1. Si (silicon) [Fd3̄m, #227], tantalum replacing silicon at the Shockley partial of 90° character, Burgers vector 1/6⟨112⟩, line along ⟨110⟩, glide plane (111), core structure: glide set, with the single-period reconstruction, one defect per 15.4 Å of line: dielectric-dependent r2SCAN hybrid on r2SCAN geometries (remark: the same calculation in r2SCAN missed its lab check; the clean core has a lower form, which was corrected for) segregation energy to the dislocation for charge state 0, sign chosen so that positive means attraction 1.67 eV
2. a shorted capacitor of polar (Pca21) Hf0.5Zr0.5O2 (001) between Mo(110) electrodes, 8 cation planes thick, ordered alloy, bcc Mo strained to fit the film, abrupt single-domain model, polarization counted from cubic fluorite, with Ti in place of the metal of the electrode's first plane at its top interface, polarized away from the top interface: PBEsol on r2SCAN+rVV10 geometries (remark: the same calculation in HSE06 missed its lab check) φBn at the interface where P points from the electrode into the film 0.89 eV, φBn at the interface where P points from the film into the electrode 1.39 eV, EF − EV at the interface that the polarisation points away from 3.16 eV, hole SBH at the interface on the head side of the polarization vector 2.65 eV
3. monoclinic HfO2 [P21/c], Mg on Hf's site next to Sc on Hf's site, charge 0, spin 1/2, about C1 symmetry, nucleus: O with 1 O at 1.33 Å, 1 Mg at 2.28 Å and 1 Hf at 2.31 Å, 1.33 Å from the atom with the most spin: HSE06 hybrid DFT (remark: the sign means little, as η is near 1) quadrupolar coupling constant χ of oxygen-17 15.3 MHz, asymmetry parameter of the electric-field-gradient (EFG) tensor 0.98
4. a free-standing (111) film of 10 cation layers cut from polar orthorhombic (Pca21) Hf0.5Zr0.5O2, polar axis c, Hf and Zr in alternate planes, bare: r2SCAN+rVV10 (remark: not checked against measurements) mean cation–O bond length for 2-coordinate O on the negatively polarized surface 1.99 Å, average partial charge (Bader) of O with cation coordination number 2 at the negative polar surface -1.25 e, mean cation–O bond length for 3-coordinate O on the negatively polarized surface 2.14 Å, average partial charge (Bader) of O with cation coordination number 3 at the negative polar surface -1.34 e, mean cation–O bond length for 4-coordinate O on the negatively polarized surface 2.20 Å, average partial charge (Bader) of O with cation coordination number 4 at the negative polar surface -1.33 e